Relaxed structures from a DFT study of Mo on Si's site near the interface of amorphous SiO2 on monolayer MoS2

They can include metastable forms and reference structures, such as a clean host or a free molecule. Learned potentials proposed many of the starting structures, and made any amorphous part.

A periodic cell (H16Mo33O172S64Si81, charge +1, net moment 1 μB), relaxed in HSE06+D3(BJ):
366
Lattice="12.6898 10.9897 0 -12.6898 10.9897 0 0 0 22.2049" pbc="T T T"
S -0.81 2.816 1.537
S 2.357 2.821 1.538
S -5.572 5.554 1.547
S -2.39 5.559 1.544
S 0.776 5.566 1.539
S 3.944 5.558 1.536
S -7.158 8.31 1.543
S -3.981 8.316 1.539
S -0.821 8.306 1.545
S 5.536 8.311 1.532
S 8.714 8.321 1.537
S -11.918 11.06 1.547
S -8.75 11.061 1.54
S -5.577 11.059 1.534
S -2.399 11.053 1.53
S 0.77 11.06 1.535
S 3.943 11.064 1.53
S 7.119 11.062 1.534
S 10.294 11.055 1.538
S -7.156 13.806 1.535
S -3.982 13.802 1.531
S -0.81 13.809 1.528
S 2.359 13.816 1.533
S 5.537 13.809 1.537
S 8.71 13.802 1.538
S -5.571 16.545 1.537
S -2.391 16.555 1.537
S 0.779 16.562 1.539
S 3.945 16.552 1.544
S -0.818 19.299 1.549
S 2.364 8.312 1.56
S 2.369 19.302 1.577
Mo 0.776 1.903 3.078
Mo -3.978 4.641 3.077
Mo 2.361 4.649 3.079
Mo -0.809 4.651 3.074
Mo -5.562 7.394 3.07
Mo -2.402 7.393 3.078
Mo 0.769 7.394 3.079
Mo 3.952 7.387 3.071
Mo 7.13 7.394 3.062
Mo -7.161 10.149 3.076
Mo -3.99 10.14 3.069
Mo -0.814 10.142 3.074
Mo 5.529 10.149 3.068
Mo 8.701 10.141 3.073
Mo -10.33 10.154 3.089
Mo 2.36 10.154 3.075
Mo -8.743 12.895 3.071
Mo -5.569 12.891 3.071
Mo -2.397 12.888 3.067
Mo 0.776 12.892 3.067
Mo 3.946 12.895 3.066
Mo 7.121 12.89 3.075
Mo 10.293 12.887 3.076
Mo -7.159 15.635 3.073
Mo -3.978 15.632 3.069
Mo -0.81 15.642 3.067
Mo 2.36 15.639 3.08
Mo 5.53 15.634 3.079
Mo -2.402 18.384 3.077
Mo 0.768 18.384 3.087
Mo 3.952 18.376 3.085
Mo -0.814 21.132 3.082
S -0.808 2.826 4.596
S 2.363 2.817 4.615
S -5.565 5.561 4.611
S -2.398 5.56 4.612
S 0.772 5.565 4.619
S 3.951 5.562 4.614
S -7.144 8.306 4.598
S -3.988 8.311 4.611
S -0.816 8.311 4.616
S 2.364 8.315 4.608
S 5.545 8.303 4.584
S 8.7 8.309 4.61
S -11.92 11.066 4.624
S -8.743 11.077 4.612
S -5.571 11.062 4.61
S -2.411 11.052 4.593
S 0.772 11.065 4.612
S 3.944 11.074 4.602
S 7.114 11.059 4.61
S 10.28 11.051 4.602
S -7.154 13.806 4.611
S -3.978 13.802 4.609
S -0.808 13.816 4.586
S 2.36 13.803 4.61
S 5.531 13.802 4.613
S 8.71 13.8 4.616
S -2.4 16.548 4.606
S 3.947 16.546 4.622
S -5.564 16.552 4.603
S 0.768 16.55 4.619
S -0.819 19.3 4.621
S 2.361 19.303 4.621
H 4.868 8.837 6.712
H -7.826 8.858 6.743
O -1.591 1.432 7.124
O -1.451 12.334 7.083
H -0.887 6.721 7.232
O -8.105 9.57 7.325
O 4.611 9.569 7.278
H -0.81 17.668 7.258
H -1.982 11.608 7.415
H 10.845 11.568 7.478
O -1.699 4.009 7.699
H -2.488 8.312 7.729
O -1.698 14.937 7.681
H -2.449 19.276 7.744
O -1.648 6.675 7.815
O -3.039 9.11 7.753
O 9.719 9.102 7.779
O -1.598 17.614 7.803
O 0.639 2.751 7.91
O 7.2 9.797 7.939
O 0.664 13.721 7.92
Si -0.991 2.601 8.049
O -5.528 9.828 8.006
Si -0.964 13.541 8.025
Si -7.068 10.084 8.441
Si 5.666 10.076 8.379
O 5.336 11.636 8.645
Si -1.831 16.235 8.645
Si -1.84 5.298 8.67
Si -4.305 9.067 8.748
Si 8.425 9.095 8.74
O -7.411 11.636 8.717
O 3.12 13.08 8.887
O -9.581 13.152 8.86
Si 1.553 2.348 9.197
O -4.691 7.563 9.19
O 8.053 7.597 9.227
Si 1.565 13.287 9.205
O -3.331 16.315 9.23
O -3.321 5.343 9.3
O -7.158 14.109 9.447
O 5.512 14.121 9.41
O -6.024 5.374 9.534
Si -8.127 12.828 9.512
Si 4.61 12.797 9.476
O -6.036 16.399 9.5
O -1.273 2.274 9.63
O -1.296 13.185 9.591
O 0.922 11.865 9.731
O 0.929 0.931 9.75
O -0.677 5.177 9.783
O -7.216 9.267 9.823
O 5.518 9.261 9.763
O -0.689 16.077 9.777
Si -4.62 17.104 9.825
Si -4.633 6.113 9.861
O -3.982 9.85 10.123
O 8.694 9.975 10.068
O 4.089 16.132 10.246
O 4.084 5.11 10.261
Si -7.12 15.488 10.276
Si 5.553 15.473 10.282
O 1.314 3.476 10.356
O -1.5 10.71 10.418
O 11.181 10.786 10.401
Si -0.547 12.014 10.421
O 1.318 14.404 10.372
O 1.661 16.995 10.436
Si -0.536 1.086 10.451
O 1.681 6.059 10.452
Si 0.601 4.884 10.709
O 3.746 7.61 10.739
Si 0.594 15.814 10.71
O 3.65 18.631 10.734
Si -8.182 8.938 11.048
Si 4.589 8.923 11.01
Si -2.997 10.68 11.048
Si 9.681 10.77 11.03
Si 3.144 17.155 11.04
Si 3.169 6.164 11.052
O -8.301 12.543 11.097
O 4.53 12.48 11.062
O -3.548 12.208 11.163
O 9.164 12.311 11.193
O -9.23 10.14 11.293
O 3.517 10.106 11.258
O -4.539 17.008 11.441
O -4.572 6.07 11.485
O -6.792 15.337 11.864
O 5.847 15.295 11.873
O -0.234 1.454 11.999
O -0.23 12.407 11.966
O -2.099 16.939 12.022
O -2.126 5.974 12.066
Si -8.947 11.493 12.131
Si 3.815 11.463 12.078
O -3.491 14.617 12.233
O 0.203 4.993 12.295
O 5.559 8.774 12.304
O 0.204 15.937 12.296
O -3.539 3.712 12.4
O -7.236 8.751 12.357
O -5.674 13.124 12.439
Si -4.055 13.113 12.402
Si -3.503 16.24 12.395
Si -3.549 5.341 12.485
O 0.809 10.041 12.487
O 9.697 10.097 12.509
O 2.422 12.13 12.531
O 7.029 13.128 12.5
Si 8.65 13.161 12.473
O 0.753 21.034 12.51
O -2.972 10.054 12.552
O 3.129 5.911 12.662
O -10.324 12.106 12.696
O 3.134 16.897 12.65
O -0.174 7.6 12.788
Si 0.92 11.635 12.791
O -0.132 18.556 12.758
Si -0.783 6.109 12.939
Si -11.853 11.626 12.888
Si -0.77 17.083 12.917
Si -6.602 14.288 13.062
Si 6.066 14.276 13.093
O 4.78 11.045 13.312
O -7.911 11.078 13.311
Si 0.727 8.748 13.442
Si 0.726 19.724 13.45
Si -6.921 9.817 13.534
Si 5.816 9.811 13.52
O -5.393 10.309 13.534
O 7.32 10.35 13.578
O 2.217 8.17 13.705
O -3.611 12.285 13.749
O 4.68 13.727 13.741
O -7.999 13.78 13.707
O 2.244 19.175 13.664
Si -3.846 10.668 13.778
Si 8.883 10.683 13.791
O 9.121 12.3 13.779
O -3.772 16.545 13.948
O -3.8 5.797 14.02
Si 2.778 6.681 14.035
Si 2.807 17.696 14.013
O -5.791 14.906 14.335
O 0.414 0.831 14.425
O 0.625 11.878 14.357
O 6.849 14.944 14.36
O -1.224 5.941 14.496
O -1.236 16.94 14.468
O 1.607 5.963 14.919
O 4.138 6.786 14.912
O 5.532 9.051 14.903
O 0.101 9.308 14.858
O 1.646 16.981 14.917
O 4.172 17.799 14.889
O 0.117 20.213 14.88
O -7.171 9.102 14.95
O 9.415 10.014 15.143
Si -2.734 16.989 15.094
O 2.767 3.761 15.18
Si -2.695 6.05 15.17
O -3.343 10.041 15.17
Si 4.084 13.788 15.247
Si -8.61 13.855 15.206
O 2.882 14.83 15.279
Si 0.342 10.773 15.474
O -3.317 18.409 15.576
Si 0.353 21.664 15.563
O -3.04 7.491 15.836
Si -7.858 7.94 15.826
Si 4.82 7.935 15.81
O -8.989 12.399 15.77
O 3.517 12.359 15.751
Si 6.784 14.606 15.943
Si -5.949 14.707 15.927
Si 1.798 4.754 15.985
Si 1.862 15.819 16.018
O -0.979 11.389 16.229
O -7.53 14.546 16.209
O -2.755 4.935 16.331
Si 9.269 8.87 16.263
Si -3.406 8.962 16.349
O -10.916 10.664 16.321
O 7.649 13.281 16.329
O 5.23 14.299 16.276
O -2.718 15.943 16.331
O -5.217 13.323 16.422
O 0.506 3.891 16.486
O 0.571 14.926 16.493
O 1.521 10.766 16.558
O 11.904 11.101 16.574
O -9.003 8.62 16.739
O 3.674 8.686 16.679
O -5.309 4.825 16.847
O -5.276 15.884 16.815
O -6.725 7.364 16.852
O 5.926 7.365 16.862
Si -9.937 11.789 16.922
O 7.855 9.111 17.048
Si 2.668 11.825 17.009
O -4.809 9.091 17.139
O 2.475 5.347 17.338
O -2.18 19.896 17.272
O -2.192 9.384 17.398
O 2.467 16.442 17.389
Si -3.826 4.779 17.534
O 9.672 12.017 17.464
Si -3.801 15.847 17.525
O 1.895 1.96 17.639
O -3.419 11.891 17.715
Si 8.406 12.959 17.738
Si 0.635 2.969 17.842
O 1.926 13.04 17.77
Si 6.685 8.366 17.907
Mo -1.62 11.662 17.889
Si 11.206 11.753 17.859
Si -4.544 13.089 17.872
Si 0.685 14.079 17.881
Si -6.017 8.337 17.951
O -8.992 11.027 17.986
O 3.625 11.022 18.016
Si -8.821 9.421 18.134
Si 3.869 9.421 18.108
O -0.696 2.14 18.207
O -0.685 13.225 18.191
O -3.705 3.377 18.311
O -3.721 14.415 18.297
O 5.457 9.284 18.502
O -3.489 17.023 18.549
O -3.526 5.966 18.557
O -7.235 9.249 18.55
H 6.824 11.616 18.636
O -0.026 8.452 18.681
O -0.024 19.493 18.731
Si -1.548 20.047 18.747
O 7.394 12.358 18.838
Si 2.138 5.172 18.928
Si -1.526 8.989 18.855
H -6.244 12.004 18.876
O 1.036 3.976 19.045
O -5.589 12.689 19.023
Si 2.141 16.275 18.985
O 2.726 8.81 19.073
O -9.974 8.883 19.117
O 11.225 10.658 19.063
O 1.008 15.09 19.087
O -5.286 7.694 19.237
O 7.431 7.752 19.195
O -1.408 10.585 19.365
O 1.518 6.529 19.516
H 3.963 4.071 19.624
Si 1.337 8.12 19.564
H 3.994 15.151 19.56
O 1.542 17.61 19.615
Si 1.311 19.206 19.617
Si -3.854 7.068 19.675
O -2.595 8.123 19.66
Si -3.805 18.163 19.659
O -2.58 19.233 19.706
O 3.475 4.879 19.781
O 3.479 15.918 19.809
O 0.93 8.687 21.006
O -3.907 17.55 21.136
O 0.948 19.786 21.067
O -3.906 6.496 21.162
H -4.717 17.138 21.441
H -4.702 6.107 21.532
H 1.542 8.604 21.748
H 1.593 19.696 21.777

A periodic cell (H16Mo33O172S64Si81, net moment 2 μB), relaxed in HSE06+D3(BJ):
366
Lattice="12.6898 10.9897 0 -12.6898 10.9897 0 0 0 22.2049" pbc="T T T"
S -0.798 2.796 1.538
S 2.37 2.801 1.541
S -2.381 5.54 1.543
S 0.789 5.548 1.54
S 3.957 5.539 1.541
S -7.146 8.289 1.548
S -3.969 8.294 1.54
S -0.808 8.287 1.545
S 5.547 8.291 1.538
S 8.725 8.3 1.541
S -11.905 11.039 1.549
S -8.737 11.04 1.543
S -5.565 11.039 1.537
S -2.387 11.033 1.531
S 0.784 11.039 1.537
S 3.956 11.044 1.537
S 7.13 11.041 1.54
S 10.306 11.034 1.541
S -7.144 13.786 1.538
S -3.971 13.782 1.533
S -0.798 13.788 1.529
S 2.372 13.795 1.538
S 5.548 13.789 1.544
S 8.721 13.782 1.542
S -5.56 16.525 1.541
S -2.381 16.535 1.538
S 0.791 16.542 1.543
S -5.564 5.533 1.554
S 2.38 8.292 1.567
S 3.958 16.531 1.551
S -0.805 19.278 1.552
S 2.383 19.28 1.582
Mo 0.788 1.883 3.08
Mo -3.966 4.621 3.08
Mo -0.798 4.632 3.074
Mo 2.373 4.63 3.082
Mo -5.549 7.373 3.075
Mo -2.39 7.373 3.079
Mo 0.781 7.374 3.082
Mo 3.964 7.367 3.078
Mo 7.142 7.373 3.067
Mo -10.318 10.134 3.093
Mo -7.148 10.129 3.08
Mo -3.977 10.119 3.071
Mo -0.802 10.122 3.075
Mo 2.372 10.134 3.08
Mo 5.542 10.129 3.075
Mo 8.713 10.12 3.078
Mo -8.731 12.875 3.074
Mo -5.557 12.87 3.074
Mo -2.385 12.867 3.068
Mo 0.787 12.872 3.071
Mo 3.958 12.875 3.073
Mo 7.133 12.87 3.08
Mo 10.305 12.867 3.079
Mo -7.147 15.615 3.078
Mo -3.967 15.611 3.071
Mo -0.799 15.622 3.069
Mo 2.371 15.619 3.086
Mo 5.541 15.613 3.088
Mo -2.39 18.364 3.08
Mo 0.78 18.364 3.09
Mo 3.965 18.356 3.092
Mo -0.801 21.111 3.085
S -0.795 2.808 4.598
S 2.375 2.797 4.617
S -5.551 5.541 4.617
S -2.386 5.541 4.612
S 0.782 5.545 4.62
S 3.962 5.54 4.619
S -7.131 8.286 4.604
S -3.974 8.291 4.613
S -0.805 8.292 4.617
S 2.374 8.295 4.614
S 5.557 8.283 4.592
S 8.713 8.288 4.614
S -11.908 11.047 4.626
S -5.558 11.041 4.613
S -2.398 11.031 4.594
S 0.782 11.045 4.615
S 7.127 11.039 4.616
S 10.293 11.031 4.606
S -8.73 11.057 4.616
S 3.956 11.054 4.608
S -7.142 13.785 4.615
S -3.966 13.781 4.611
S -0.797 13.795 4.588
S 2.371 13.782 4.615
S 5.544 13.78 4.62
S 8.723 13.781 4.62
S -5.551 16.531 4.608
S -2.388 16.527 4.608
S 0.778 16.53 4.623
S 3.958 16.526 4.629
S -0.808 19.279 4.624
S 2.373 19.283 4.626
H 4.883 8.826 6.738
H -7.795 8.843 6.763
O -1.595 1.44 7.125
O -1.494 12.346 7.086
H -0.879 6.738 7.241
H -0.809 17.675 7.248
O -8.082 9.563 7.33
O 4.619 9.565 7.293
H -1.939 11.577 7.445
H 10.831 11.582 7.488
O -1.704 4.019 7.695
H -2.481 8.328 7.746
O -1.698 14.942 7.676
H -2.45 19.287 7.747
O -1.65 6.686 7.809
O -3.027 9.13 7.775
O 9.72 9.114 7.786
O -1.601 17.619 7.785
O 0.634 2.764 7.905
O 7.205 9.814 7.947
O 0.655 13.716 7.911
Si -0.996 2.613 8.048
O -5.514 9.848 8.026
Si -0.973 13.542 8.028
Si 5.671 10.092 8.391
Si -7.058 10.093 8.453
O 5.33 11.652 8.637
Si -1.83 16.243 8.636
Si -1.84 5.309 8.668
Si 8.427 9.106 8.749
O -7.42 11.643 8.711
Si -4.294 9.083 8.771
O 3.115 13.091 8.878
O -9.588 13.159 8.851
Si 1.548 2.361 9.193
O -4.685 7.574 9.193
O 8.053 7.606 9.227
Si 1.559 13.293 9.201
O -3.331 16.326 9.216
O -3.32 5.353 9.297
O -7.171 14.121 9.426
O 5.507 14.134 9.405
O -6.019 5.383 9.531
Si -8.134 12.836 9.507
Si 4.602 12.81 9.475
O -6.034 16.405 9.477
O -1.277 2.286 9.628
O -1.297 13.19 9.594
O 0.923 0.943 9.742
O 0.917 11.873 9.727
O -0.672 5.188 9.772
O -7.207 9.283 9.837
O 5.532 9.293 9.783
O -0.684 16.094 9.762
Si -4.62 17.109 9.818
Si -4.63 6.124 9.866
O 8.698 9.982 10.078
O 4.082 5.135 10.232
O -3.975 9.852 10.152
O 4.091 16.152 10.229
Si -7.126 15.502 10.252
Si 5.552 15.487 10.278
Si -0.539 1.098 10.45
O 1.314 3.49 10.35
O 1.683 6.074 10.439
O -1.501 10.72 10.433
O 11.179 10.799 10.404
Si -0.546 12.024 10.434
O 1.317 14.421 10.357
O 1.666 17.01 10.423
Si 0.604 4.901 10.706
O 3.75 7.632 10.712
Si 0.596 15.831 10.7
O 3.658 18.646 10.733
Si 3.173 6.187 11.037
Si 4.585 8.944 11.017
Si 9.681 10.784 11.039
Si 3.146 17.169 11.034
Si -8.176 8.95 11.062
Si -2.993 10.69 11.078
O 4.52 12.494 11.059
O -8.308 12.555 11.091
O -3.544 12.219 11.178
O 9.164 12.326 11.193
O 3.512 10.124 11.257
O -9.226 10.153 11.299
O -4.542 17.005 11.431
O -4.567 6.08 11.487
O -6.803 15.348 11.835
O 5.842 15.313 11.867
O -0.229 1.47 11.993
O -0.226 12.43 11.968
O -2.1 16.947 12.008
O -2.119 5.991 12.06
Si -8.943 11.506 12.138
Si 3.803 11.483 12.082
O -3.486 14.627 12.243
O 0.205 5.012 12.288
O 5.543 8.782 12.317
O 0.205 15.957 12.283
O -3.531 3.728 12.395
O -7.232 8.764 12.369
O -5.673 13.145 12.432
Si -4.054 13.123 12.418
Si -3.502 16.25 12.396
Si -3.539 5.358 12.49
O 0.812 10.062 12.473
O 9.697 10.116 12.519
O 2.414 12.152 12.532
O 7.027 13.152 12.486
Si 8.647 13.181 12.471
O 0.755 21.047 12.503
O 3.144 5.938 12.645
O -2.972 10.07 12.581
O 3.135 16.9 12.639
O -10.324 12.115 12.702
O -0.14 18.575 12.738
O -0.163 7.621 12.77
Si 0.911 11.651 12.814
Si -0.776 6.138 12.934
Si -11.854 11.637 12.886
Si -0.773 17.1 12.908
Si -6.603 14.313 13.044
Si 6.065 14.297 13.091
O -7.904 11.092 13.312
O 4.778 11.064 13.307
Si 0.722 8.78 13.447
Si 0.729 19.731 13.438
Si 5.806 9.829 13.528
Si -6.918 9.827 13.554
O -5.391 10.315 13.561
O 7.314 10.364 13.569
O 2.243 19.174 13.643
O 2.217 8.189 13.689
O -7.996 13.794 13.687
O 4.685 13.751 13.744
Si -3.842 10.681 13.817
Si 8.874 10.703 13.797
O -3.622 12.299 13.765
O 9.111 12.32 13.778
O -3.77 16.578 13.941
O -3.786 5.814 14.021
Si 2.783 6.707 14.02
Si 2.799 17.693 14.007
O -5.804 14.967 14.298
O 6.863 14.965 14.347
O 0.391 0.841 14.416
O 0.607 11.887 14.364
O -1.216 5.969 14.49
O -1.238 16.966 14.457
O 0.089 9.325 14.845
O 1.617 5.966 14.891
O 4.141 6.812 14.901
O 5.53 9.076 14.914
O 1.63 16.984 14.895
O 4.164 17.802 14.878
O 0.126 20.219 14.871
O -7.197 9.109 14.961
O 2.742 3.736 15.141
Si -2.733 17.017 15.092
Si -2.683 6.081 15.176
O 9.401 10.047 15.155
O -3.343 10.054 15.204
Si -8.598 13.885 15.19
Si 4.082 13.817 15.253
O 2.872 14.847 15.266
Si 0.315 10.792 15.512
Si -12.309 10.678 15.553
O -3.308 18.447 15.558
O -3.038 7.512 15.842
Si -7.872 7.933 15.832
Si 4.811 7.957 15.816
O -8.923 12.426 15.783
O 3.557 12.385 15.766
Si 6.79 14.634 15.933
Si -5.953 14.781 15.898
Si 1.803 4.754 15.954
Si 1.836 15.821 16.012
O -10.857 10.674 16.245
O -7.543 14.64 16.169
O -2.735 4.951 16.325
Si 9.257 8.893 16.269
O -0.925 11.369 16.311
O 7.641 13.296 16.311
O 5.234 14.356 16.267
O -2.722 15.981 16.33
Si -3.404 8.979 16.39
O -5.228 13.41 16.392
O 0.512 3.903 16.477
O 1.609 10.715 16.469
O 0.545 14.957 16.486
O 11.969 11.089 16.61
O -9.02 8.604 16.748
O 3.662 8.696 16.682
O -5.286 4.842 16.837
O -5.283 15.979 16.758
O -6.744 7.35 16.855
O 5.914 7.388 16.871
Si -9.9 11.793 16.895
Si 2.649 11.834 16.987
O -4.844 9.081 17.12
O 7.842 9.126 17.052
O 2.51 5.338 17.294
O -2.197 19.927 17.284
O 9.71 12.048 17.402
O 2.468 16.477 17.357
Si -3.805 4.788 17.528
O -2.246 9.364 17.485
Si -3.826 15.9 17.509
O 1.9 1.947 17.599
O 1.861 13.032 17.71
Si 8.426 12.962 17.701
Si 0.662 2.974 17.825
O -3.573 11.929 17.825
Si 6.663 8.396 17.917
Si 11.227 11.774 17.853
Si -4.611 13.152 17.88
Si 0.596 14.061 17.872
Si -6.024 8.323 17.952
O -8.984 11.018 17.974
O 3.612 11.051 18.02
Mo -1.717 11.638 17.988
Si -8.829 9.411 18.138
Si 3.839 9.451 18.104
O -0.675 2.159 18.206
O -0.759 13.307 18.247
O -3.692 3.375 18.29
O -3.81 14.502 18.313
O 5.433 9.313 18.501
O -3.509 17.106 18.507
O -3.51 5.955 18.569
O -7.252 9.217 18.566
H 6.792 11.659 18.56
O -0.044 8.319 18.687
O 7.442 12.317 18.803
O -0.047 19.523 18.751
Si -1.567 20.081 18.759
Si 2.215 5.152 18.89
Si -1.505 8.979 18.919
H -6.35 12.134 18.87
Si 2.135 16.277 18.946
O 1.098 3.968 19.025
O -5.788 12.904 18.965
O 2.701 8.828 19.068
O -9.997 8.905 19.122
O 11.203 10.695 19.071
O 1.034 15.087 19.054
O -5.277 7.681 19.23
O 7.405 7.799 19.218
H 4.155 4.134 19.354
O 1.625 6.496 19.524
Si 1.336 8.078 19.549
O -1.282 10.501 19.461
H 3.992 15.182 19.525
O 1.529 17.614 19.584
Si 1.297 19.204 19.614
O 3.58 4.822 19.686
Si -3.843 7.061 19.685
O -2.578 8.085 19.724
Si -3.823 18.203 19.65
O -2.606 19.282 19.725
O 3.49 15.957 19.771
O 0.937 8.604 21.014
O -3.915 17.561 21.119
O 0.948 19.76 21.082
O -3.955 6.461 21.166
H -4.703 17.081 21.379
H -4.773 6.061 21.468
H 1.593 8.57 21.718
H 1.613 19.664 21.772
